Computed values

Crystal & Space group & Method & Remark & Result \\
\hline
LiO$_{2}$Y & #129 & r²SCAN+D3(BJ) & doubtful & hole mass (harmonic mean over directions) 1.816 m_e \\
Ir$_{2}$TiYZr & #119 & TM & - & formation energy -0.64 eV/atom \\